First-principles data

When YRuGe2 in Immm is calculated with r²SCAN, the interband contribution to ε2 at 0.5 eV is 53, the interband contribution to ε2 at 0.75 eV is 32, the interband contribution to ε2 at 1 eV is 27, the interband contribution to ε2 at 1.25 eV is 23, the interband contribution to ε2 at 1.5 eV is 18 and the interband contribution to ε2 at 2 eV is 13. When Zr2CrNiIr2Al2 in P-4m2 is calculated with r²SCAN, the interband contribution to ε2 at 0.5 eV is 6.8, the interband contribution to ε2 at 0.75 eV is 12, the interband contribution to ε2 at 1 eV is 16, the interband contribution to ε2 at 1.25 eV is 18, the interband contribution to ε2 at 1.5 eV is 22 and the interband contribution to ε2 at 2 eV is 21. When SrNbP in P4/nmm is calculated with r2SCAN+rVV10, the interband contribution to ε2 at 3 eV is 15 and the interband contribution to ε2 at 5 eV is 6.6. We ran r²SCAN on Ta2Ni3B2 in Cmmm and found that its interband contribution to ε2 at 3 eV is 17 and its interband contribution to ε2 at 5 eV is 9.1. When VFeRuGa in F-43m is calculated with r²SCAN, the interband contribution to ε2 at 3 eV is 26 and the interband contribution to ε2 at 5 eV is 9.4. We ran r²SCAN on CaYPdAu in Amm2 and found that its interband contribution to ε2 at 3 eV is 7.7 and its interband contribution to ε2 at 5 eV is 5.5. When Ce2PuO4Te in P4/mmm is calculated with r2SCAN+U, the interband contribution to ε2 at 0.5 eV is 1.4, the interband contribution to ε2 at 0.75 eV is 0.30, the interband contribution to ε2 at 1 eV is 0.29, the interband contribution to ε2 at 1.25 eV is 0.27, the interband contribution to ε2 at 1.5 eV is 0.42 and the interband contribution to ε2 at 2 eV is 1.1. When Mg2CuZn in Cmcm is calculated with r²SCAN, the interband contribution to ε2 at 3 eV is 6.4 and the interband contribution to ε2 at 5 eV is 2.4.